{"formula": "monoclinic HfO2", "sg": "P21/c", "case": "vacancy of O next to interstitial H, on the O site with 3 Hf neighbours at a mean 2.08 Å, net spin 0 μB at charge +1 and 1 μB at charge 0", "xc": "HISS", "remark": "one charge is never the lowest (negative U); the host also self-traps holes; such values missed their lab check", "emission FWHM at 0 K for hole capture in charge state 0 [eV]": 0.53}
{"formula": "wurtzite AlN", "sg": "P63mc", "case": "Mg on Al's site next to a vacancy of Al, net spin 2 μB at charge -2 and 1 μB at charge -3", "xc": "DD-r²SCAN", "remark": "the pair isn't bound at some charges; such values missed their lab check", "full width at half maximum of the emission band at 0 K for electron capture at charge -2 [eV]": 0.58, "emission FWHM at 0 K for hole capture in charge state -3 [eV]": 0.53}
{"formula": "wurtzite GaN", "sg": "P6₃mc, no. 186", "case": "Mg at the Ga position next to the N vacancy (MgGa–VN), spin-polarized, total moment 1 μB at charge state +1 and 0 μB at charge state 0", "xc": "DD-r²SCAN", "remark": "one charge is never the lowest (negative U); such values missed their lab check", "full width at half maximum of the emission band at 0 K for electron capture at charge +1 [eV]": 0.42}